DFT results

Task: estimate the PBEsol result for Lu3Ir2Ge3 in Cmcm (r2SCAN structure, axes a < b < c).
Answer: ballistic conductance per area (across the (001) plane) 0.263 ×10¹⁵ S/m², ballistic conductance per area (across the (100) plane) 0.380 ×10¹⁵ S/m², ballistic conductance per area (across the (010) plane) 0.260 ×10¹⁵ S/m², ballistic conductance per area (across the (110) plane) 0.370 ×10¹⁵ S/m², ballistic conductance per area (across the (101) plane) 0.376 ×10¹⁵ S/m² and ballistic conductance per area (across the (011) plane) 0.257 ×10¹⁵ S/m²

Task: estimate the HSE06 result for KGa in Pnma (r2SCAN structure, axes b < c < a) (remark: this method found a gap on its coarse mesh, which may be false).
Answer: product ρλ of resistivity and mean free path (constant mean free path, along a) 407 ×10⁻¹⁶ Ω m², product ρλ of resistivity and mean free path (constant mean free path, along b) 19.0 ×10⁻¹⁶ Ω m², product ρλ of resistivity and mean free path (constant mean free path, along c) 330 ×10⁻¹⁶ Ω m² and product ρλ of resistivity and mean free path (constant mean free path, from the conductivity's mean over directions) 51.5 ×10⁻¹⁶ Ω m²

Task: estimate the r²SCAN+rVV10 result for a substrate-free (001) film of beta-Ga2O3 (C2/m) made up of 6 cationic layers (indexed on a 12.2 × 3.0 × 5.8 Å cell, 2×1 cell, with 2 NH3 taken up on each face per 37 Å² cell) (remark: not checked against measurements; sensitive to the arrangement of H).
Answer: mean bond length of O bound to 4 cations (at the face with the higher vacuum level) 2.01 Å, mean Bader charge of O bound to 4 cations (at the face with the higher vacuum level) -1.32 e, mean bond length of OH bound to 1 cation (at the face with the higher vacuum level) 1.83 Å, mean Bader charge of OH bound to 1 cation (at the face with the higher vacuum level) -0.68 e, mean bond length of OH bound to 2 cations (at the face with the higher vacuum level) 1.95 Å and mean Bader charge of OH bound to 2 cations (at the face with the higher vacuum level) -0.69 e

Task: estimate the PBEsol result for zinc-blende-type ZnO alloyed with Na and Al at cation fractions of 16.7% and 16.7%, respectively (stress-free, one quasi-random Zn32Na8Al8O48 cell) (remark: not checked against measurements).
Answer: lattice constant a 4.573 Å

Q: What does r²SCAN give for an O atom (bonded to 2 In and 2 Zn; to 1 In and 2 Zn without the defect; 3.56 Å from the defect) at an O vacancy holding one H (charge -1; as H on metal; the missing O was bonded to 1 In, 1 Ga and 2 Zn; nearest metals Zn at 2.0 Å, Ga at 2.0 Å, In at 2.1 Å, Zn at 2.3 Å and Zn at 3.4 Å) in non-crystalline In–Ga–Zn oxide with [In]:[Ga]:[Zn] = 1:1:2 (remark: not checked against measurements; a learned potential made the glass; it may ionize in a larger cell; metals trap two of the electrons, and in HSE06 such forms are almost never as stable as charge +1; without the cell's charged background, about 0.2 eV higher per unit of positive charge; with the core hole its sign may differ)?
A: The initial-state O 1s binding-energy shift (relative to its element's mean in the defect-free film) is -0.67 eV and the initial-state O 1s binding-energy shift (relative to the same atom without the defect) is -0.50 eV.

Q: What does HSE06 on r²SCAN geometries give for an In atom (bonded to 5 O; 3.38 Å from the defect) at interstitial H (charge +1; as a hydroxyl; nearest metals Zn at 2.5 Å, Zn at 2.5 Å, In at 2.8 Å, In at 2.8 Å and Ga at 2.9 Å) in amorphous InGaZnO4 of low density (5.24 g/cm³) (remark: such values missed their lab check, which had only other elements; a learned potential made the glass; includes a lasting rearrangement of the glass; the sign means little, as η is near 1)?
A: The quadrupole coupling C_Q of ¹¹⁵In is -213 MHz.

Q: What does rev-vdW-DF2 give for the reaction CCCH2O* → CCCHO* + H* on Cu(111) (remark: not checked against measurements)?
A: The reaction energy (each species adsorbed separately) is 0.23 eV.

Q: What does r²SCAN with HSE06 band edges + a polaron self-interaction correction give for a substitutional Ga impurity at the Ge site (Ga_{Ge}) in rutile GeO2 (remark: such peaks were too low in GaN; this method missed its lab check on levels)?
A: The emission peak if radiative (electron capture at charge 0) is 2.07 eV.

Task: estimate the ωB97M-V/SMD//B3LYP-D4 with 12 explicit outer waters and a learned potential's vibrations result for the aqueous conversion of [Pd(C6H4N3)(H2O)3]⁺ (square planar, singlet, ligand bound by 1 ring N) to [Pd(C6H5N3)(OH)(H2O)2]⁺ (square planar, singlet, ligand bound by 1 ring N, protonated at ring N) (balanced by liquid water; ligand, in any protonation state: benzotriazole) (remark: not checked against measurements; unsure by about 10 kJ/mol).
Answer: standard Gibbs energy change at 25 °C 0.0 kJ/mol

Task: estimate the r²SCAN+rVV10 result for one triplet O2 molecule in hydrogenated amorphous silicon, with 10% H (modelled as H12Si108) (at one cell's lowest site, centred 2.8 Å from the nearest atom of the undisturbed glass, closest contact O to Si 2.49 Å) (remark: not checked against measurements; a learned potential made the glass; the search can miss sites where the gas takes an electron or reacts; for the intact gas, which may also react with the glass; the gas is partly an ion, which semilocal DFT favours; some of the gas's spin passes to the glass).
Answer: solution energy (from the free gas, negative if bound) 0.05 eV and zero-point correction to the solution energy 0.02 eV

Task: estimate the transition-state theory on ωB97M-V//r²SCAN+rVV10 result for the reaction O-H* + Ru(tmm)(CO)3 → O-Ru(CO)3(tmm·H)* (Ru(tmm)(CO)3 = tricarbonyl(trimethylenemethane)ruthenium) at a full inhibitor layer of benzoic acid (bound by PhCOOH + OH* → C7H5O2* + H2O; 0.7 per nm²) on SiOCH model surface of methylated a-SiO2 (2.8 Si-CH3/nm², 1.4 OH/nm²) (1.45 nm² cell, gas at 10 Pa) (remark: not checked against measurements; one patch of a glass that a learned potential made; the slab may have a lower form; with estimated vibrations).
Answer: log10 of the rate constant of the reaction from the adsorbed state in s⁻¹ (250 °C) -6.6

Q: What does one-shot HSE06 on r²SCAN+rVV10 orbitals and geometries give for a free-standing (-111) slab of monoclinic (P21/c) HfO2 with 5 cation layers (with 1 × (O replaced by 2 F) on each face per 44 Å² cell) (remark: not checked against measurements; the k-mesh can miss a band edge)?
A: The electron affinity (from the bulk band edge, mean of both faces) is 2.38 eV.

Task: estimate the ωB97M-V/SMD//B3LYP-D4 result for the fourth transition state in the aqueous cleavage of the Si-O bond of Si(OSiH3)F2-OSiH3 (a cluster model of SiO2) by water (3 further explicit waters, in pure water, associative path; at this point: Si-O breaks).
Answer: Si-O Wiberg bond order (bond to the leaving group) 0.22, intrinsic atomic orbital charge on the central Si 2.00 e and intrinsic atomic orbital charge on the leaving O -0.86 e

Q: What does RPBE//rev-vdW-DF2 give for the reaction Ti(HCl)(NH)Cl3* → Ti(NH)Cl3* + HCl* on N/Ti-terminated TiN(100) (remark: freeing the products takes more than this barrier; only an estimate, as no saddle converged; a reactant or product has no intact minimum; the top lies below the separated reactants or products)?
A: The activation barrier from the adsorbed reactant is -0.06 eV.

Q: What does r²SCAN-D4/SMD//B3LYP-D4 give for HCl + Al(OH)2(OAlF(OH)(H2O))(H2O) → AlFCl(OH)(H2O) + Al(OH)3(H2O) in aqueous solution (undissociated molecules at 1 mol/L in pure water, no explicit solvent) (remark: checked against only a few measurements)?
A: The Gibbs energy of reaction at 25 °C is 7.7 kJ/mol.

Task: estimate the RPBE//rev-vdW-DF2 result for the Ir(CO)2/Ir(211) adsorption system (remark: the same calculation in rev-vdW-DF2 missed its lab check).
Answer: formation energy (against Ir(s), CH4(g), H2O(g) and H2(g)) 2.10 eV

Q: What does r²SCAN-D4/SMD//B3LYP-D4 give for the conversion of CH3C(O)OOH and SiH2F2 to CH3COOH and SiHF2(OH) in an aqueous medium (undissociated molecules at 1 mol/L in pure water, no explicit solvent) (remark: checked against only a few measurements)?
A: The Gibbs energy of reaction at 25 °C is -446.1 kJ/mol.

Task: estimate the HSE06 on r²SCAN geometries result for an O atom (bonded to 2 In, 1 Ga and 1 Zn at 1.83 to 2.46 Å) in non-crystalline In–Ga–Zn oxide with [In]:[Ga]:[Zn] = 2:3:1 (defect-free, quenched sample 1) (remark: such values missed their lab check; a learned potential made the glass; the sign means little, as η is near 1).
Answer: quadrupole coupling C_Q of ¹⁷O 3.41 MHz

Task: estimate the r²SCAN+rVV10 result for a rutile-type SnO2(110) slab with 7.0 HCl per nm² adsorbed on its originally bare surface (1.29 nm² cell) (remark: a rebuilt layer, which a real surface needn't reach; from a provisional projection; sensitive to the slab's thickness).
Answer: mean ICOHP of the intact back bonds to O before the modification (surface Sn bonded to 1 Cl of the added atoms) -4.81 eV and mean ICOHP of the intact back bonds to O after the modification (surface Sn bonded to 1 Cl of the added atoms) -4.55 eV

Q: What does B3LYP-D4/C-PCM give for the aqueous cleavage of the Si-Ge bond of Si(SiH3)2(OH)-GeH3 (a cluster model of SiGe) by F⁻ (3 further explicit waters, etchant at 1 mol/L, associative path) (remark: this method missed its lab check; rough, as its top isn't a saddle; a lower path may exist; ωB97M-V's barriers for Ge and SiGe are far above those from measured etch rates)?
A: The Gibbs energy rise at 25 °C (between the two points that set ωB97M-V's barrier) is 79.6 kJ/mol.

Q: What does r²SCAN with HSE06 band edges give for a substitutional Se impurity at the As site (Se_{As}) in cubic GaAs (in the growth that favours it most, with chemical potentials relative to the elements of -1.38 eV for Se and -0.9 eV for As) (remark: not checked against measurements)?
A: The formation energy with Fermi level at valence band top (charge +1) is -0.30 eV and the formation energy with Fermi level in mid gap is 0.37 eV.

Q: What does r²SCAN ΔSCF give for an O atom (neighbours Zn at 1.85 Å (which has 3 O), Zn at 1.90 Å (4 O), Zn at 1.94 Å (4 O); 2.64 Å from the defect) at an O vacancy holding one H (charge +1; as H on metal; the missing O was bonded to 1 In, 1 Ga and 1 Zn; nearest metals Ga at 2.0 Å, Zn at 2.3 Å, In at 2.7 Å, Zn at 3.3 Å and Zn at 3.5 Å) in amorphous In-Ga-Zn oxide (In:Ga:Zn = 1:3:6) (remark: not checked against measurements; a learned potential made the glass; includes a lasting rearrangement of the glass; without the cell's charged background, about 0.2 eV higher per unit of positive charge)?
A: The core-level O 1s binding-energy shift (relative to its element's mean in the defect-free film) is -0.09 eV.

Task: estimate the harmonic transition-state theory on rev-vdW-DF2 result for splitting of chemisorbed SiH2I into adsorbed SiHI and a hydrogen adatom on Si-terminated Mo5Si3(110) (remark: this method missed its lab check on barriers).
Answer: log10 of the forward rate constant in s⁻¹ (200 °C) 6.0, log10 of the forward rate constant in s⁻¹ (300 °C) 7.3, log10 of the forward rate constant in s⁻¹ (400 °C) 8.2 and log10 of the backward rate constant in s⁻¹ (300 °C, per site at unit coverages) 6.0

Q: What does rev-vdW-DF2//r²SCAN+rVV10 give for the reaction Zr* + 4 F* + 3 Sn(acac)2(g) → Zr vacancy + ZrF(acac)3(g) + 3 SnF(acac)(g) at a top Zr atom (originally bonded to 6 F) on β-ZrF4(100) surface (1.54 nm² cell) (remark: r2SCAN+rVV10 missed its lab check on which materials etch)?
A: The overall reaction energy per atom removed is 1.87 eV.

Q: What does RPBE on rescaled r²SCAN geometries give for one S atom captured by the Sc monovacancy in Al3Sc in Pm-3m (remark: not checked against measurements)?
A: The log10 of the vacancies per host atom needed to trap half of the S (100 °C) is -23.4, the log10 of the vacancies per host atom needed to trap half of the S (400 °C) is -13.1 and the log10 of the vacancies per host atom needed to trap half of the S (800 °C) is -8.3.

Task: estimate the r²SCAN on PBEsol geometries result for randomly placed Ge atoms on Si sites in CoSi in P213 (12.0 per 100 lattice sites, or 24% of the Si sites).
Answer: rough share of the projected density of states at the Fermi level (on Co) 96 %, rough share of the projected density of states at the Fermi level (on Si) 2 % and rough share of the projected density of states at the Fermi level (on Ge) 2 %

Task: estimate the rev-vdW-DF2 result for the CH3CH2CHCH2/Rh(211) adsorption system (remark: this method missed its lab check on binding energies).
Answer: harmonic free energy of adsorption at 10 Pa (200 °C) -0.49 eV, harmonic free energy of adsorption at 10 Pa (300 °C) -0.22 eV and harmonic free energy of adsorption at 10 Pa (400 °C) 0.05 eV

Task: estimate the HSE06 result for a-InGaZnO (In:Ga:Zn = 3:1:2) with one O atom replaced by N (at an O site originally bonded to Zn at 1.93 Å, Zn at 1.94 Å, In at 2.05 Å) (remark: a learned potential made the glass; not checked against measurements, and a related check on crystals missed; one site in one model).
Answer: reaction energy of filling the O vacancy (negative if favourable) (from ½N2, charge 0 when empty and -1 when filled, Fermi level at the conduction band minimum) 1.01 eV and reaction energy of filling the O vacancy (negative if favourable) (from ½N2, charge +2 when empty and -1 when filled, Fermi level at the conduction band minimum) 0.80 eV

Task: estimate the HSE06 result for a near-interface dangling-bond defect on a Si atom bonded to two other Si atoms and one O, in Al-doped HfO2/SiO2 on (001) silicon (0.5 Å into the Si from interface 4, the lower (001) face of Si against SiO2) (remark: one site in one model; this method failed its lab check).
Answer: vertical level above valence band of Si (charge +1 to 0) 0.76 eV, relaxation energy after the vertical transition (charge +1 to 0) 0.49 eV and mass-weighted displacement ΔQ between the charge states (+1/0) 3.3 amu^½ Å

Q: What does scalar-relativistic r²SCAN give for a single gas-phase pair of neutral K and Tl atoms (lowest electronic state found, spin-unrestricted)?
A: The expectation value of S² (2.2 Å apart) is 2.01, the expectation value of S² (2.4 Å apart) is 2.01, the expectation value of S² (2.6 Å apart) is 2.01, the expectation value of S² (2.8 Å apart) is 2.01 and the expectation value of S² (3 Å apart) is 2.01.

Task: estimate the HSE06 result for the tetragonal polymorph of Hf0.5Zr0.5O2 (P42/nmc) with cerium replacing 9.38% of the host cations (stress-free, one quasi-random Zr15Hf14Ce3O64 cell) (remark: not checked against measurements).
Answer: shortest edge of the pseudocubic cell 5.098 Å, middle edge of the pseudocubic cell 5.103 Å and longest edge of the pseudocubic cell 5.217 Å

Task: estimate the PBEsol on HSE06 geometries result for C on N's site next to P on Si's site in beta-Si3N4 in P63/m (charge +1, spin 1/2, on the N site with 3 Si at a mean 1.73 Å, about Cs symmetry, nucleus: Si with 4 N at 1.72 to 1.78 Å, 4.28 Å from the atom with the most spin, mean of 2 alike) (remark: the isotropic part lacks core polarization).
Answer: isotropic ²⁹Si hyperfine coupling a -2.14 MHz and axial ²⁹Si hyperfine coupling b (A∥ = a + 2b) -0.44 MHz